At the HSE06 level, a neutral indium vacancy defect in intermetallic Ti$_{6}$PdIn (Pm-3, No. 200) (32-atom supercell) shows an electronic density of states near the Fermi level (within about 0.4 eV) of 0.710 states/eV per atom. At the PBEsol+SOC level, La substituting for U in UV2 (Fd-3m) (1 in 8) shows an electronic density of states near the Fermi level (within about 0.4 eV) of 1.808 states/eV per atom.